With DFT (LDA), we obtain for tetragonal ordered SrTa$_{0.5}$Nb$_{0.5}$NO$_{2}$ (I4, #79) (remark: doubtful: it includes the strain energy of another functional's geometry) an energy relative to the composition-weighted average of SrNbNO$_{2}$ and SrTaNO$_{2}$ in their I4cm forms of 1.938 meV/atom.